Calculated properties

Calculations on AuBa12Pt5 (C2/m) with r2SCAN+rVV10 yield a density of states at the Fermi level with spin-orbit coupling of 0.55 per eV per atom.
Calculations on La3P2 (P-3m1) with r2SCAN+rVV10 yield an ε_2^inter(3 eV) of 10 and an ε_2^inter(5 eV) of 6.6.
Calculations on C2CsInO6 (R-3) with r2SCAN shifted to the HSE06 gap yield an energy at which direct absorption first reaches 1 per micrometre of 6.02 eV, a calculated absorption threshold measured from the band-gap energy of 0.73 eV, an energy at which direct absorption first reaches 10 per micrometre of 6.56 eV, a direct absorption coefficient at 589 nm of 0.00 per μm and an ideal solar cell efficiency for a 0.5 μm thick absorber with direct absorption only of 0.0 %.
With r2SCAN, we obtain for Hf4TiRu5 (P4/mmm) an ε_2^inter(3 eV) of 20 and an ε_2^inter(5 eV) of 15.
With r2SCAN, we obtain for Ga4LaY2 (Immm) a number of 4s electrons per gallium atom in filled states of 1.0, an occupied Ga 4s band center relative to the Fermi level of -6.39 eV, a number of 4p electrons per gallium atom in filled states of 2.4 and an occupied Ga 4p band center relative to the Fermi level of -2.06 eV.
With r2SCAN, we obtain for Ba2InRh2 (Immm) an ε_2^inter(0.5 eV) of 32, an ε_2^inter(0.75 eV) of 28, an ε_2^inter(1 eV) of 22, an ε_2^inter(1.25 eV) of 24, an ε_2^inter(1.5 eV) of 19 and an ε_2^inter(2 eV) of 15.
With r2SCAN, we obtain for the 119Sn Mössbauer parameters of InRh3S2Sn (R-3m) a Sn isomer shift relative to CaSnO3 or SnO2 of 2.18 mm/s, a quadrupole splitting (QS) at the Sn site of -2.90 mm/s, a V_zz(Sn) of 35.0 ×10²¹ V/m² and a quadrupole asymmetry parameter for tin of 0.00.
Calculations on Fe2HfPd8 (C2/m) with r2SCAN yield an atomic volume of 14.9 Å³/atom.
Calculations on ClCo2La2 (P-6m2) with r2SCAN yield an atomic volume of 23.8 Å³/atom.
With r2SCAN+rVV10, we obtain for Ag2Cl8PbZr (P-1) a conduction-band effective mass at 2° from the c axis of 0.81 m_e, an electron effective mass at 20° from the a axis of 12 m_e and an electron effective mass m* along a direction tilted 20° from the reciprocal axis b* of 15 m_e.
Calculations on BEuPd3 (Pm-3m) with r2SCAN yield a net magnetization of 0.00 μ_B/atom.
Calculations on Ca2NbIr3 (P63/mmc) with r2SCAN yield a 400–700 nm absorption cross section per volume of a sphere in water in the small-particle limit of 13 μm²/μm³ and a 700–1350 nm absorption cross section per volume of a sphere in water in the small-particle limit of 4.9 μm²/μm³.